According to r2SCAN+rVV10, Cs₂K₃CuAs₂ (space group P6₃/mmc) has a formation energy from the elements of -0.46 eV atom⁻¹.
According to r2SCAN meta-GGA, La2Co2Cu (space group Immm) has a formation energy from the elements of -0.01 eV atom⁻¹.
At the r2SCAN+rVV10 level, C₁₂H₉O₃PSe (space group R3c) shows a formation energy from the elements of -0.09 eV atom⁻¹.
At the r2SCAN meta-GGA level, Sr₃Sn₄ (space group Immm) shows a formation energy from the elements of -0.65 eV atom⁻¹.
According to r2SCAN meta-GGA, Y2Ni2Al (space group Cmmm) has a formation energy from the elements of -0.47 eV atom⁻¹.
At the r2SCAN+U level, calcium ferrite (space group I4₁/amd) shows a formation energy from the elements of -2.11 eV atom⁻¹. As measured, CaFe2O4 (Pnma) has a formation enthalpy of -1476.5 kJ/mol, or -2.1862 eV/atom (298 K).
According to r2SCAN+rVV10, La₆GaTe₅ (space group C2/m) has a formation energy from the elements of -1.68 eV atom⁻¹.
At the r2SCAN meta-GGA level, MgAu₂Al₂ (space group Pmmn) shows a formation energy from the elements of -0.49 eV atom⁻¹.
According to r2SCAN+rVV10, Rb₂KPaSe₄ (space group P2/m) has a formation energy from the elements of -1.57 eV atom⁻¹.
At the r2SCAN+rVV10 level, V2O5 (space group Cmcm) shows a formation energy from the elements of -2.45 eV atom⁻¹. Experiment gives V2O5 (Pmmn) a formation enthalpy of -1600 kJ/mol (298 K).
At the r2SCAN meta-GGA level, AcBO3 (space group Pnma) shows a formation energy from the elements of -3.37 eV atom⁻¹.
At the r2SCAN meta-GGA level, Dy₂Co₃Ge₅ (space group C2/c) shows a formation energy from the elements of -0.54 eV atom⁻¹.
At the r2SCAN+rVV10 level, ZnRu₂(NH₃)₆Br₇ (space group P2₁/m) shows a formation energy from the elements of -0.55 eV atom⁻¹.
At the r2SCAN meta-GGA level, Ba₂Mg₃In₄ (space group Cmce) shows a formation energy from the elements of -0.36 eV atom⁻¹.
According to r2SCAN meta-GGA, YScP₂ (space group R3̄m) has a formation energy from the elements of -1.76 eV atom⁻¹.
According to r2SCAN meta-GGA, BaGa₂Si₂O₈ (space group C2/c) has a formation energy from the elements of -2.78 eV atom⁻¹.